DFT results

Pt5Co3 [P4/mmm]
functional: MEAM (force field)
bulk modulus B: 242 GPa